At the r2SCAN+rVV10 level, h-BC3 [P6/mmm] shows a formation enthalpy of 0.2 eV per atom.
According to PBE, TiNbCSe [P-3m1] has a net magnetic moment μ of 0.0 μ_B/atom.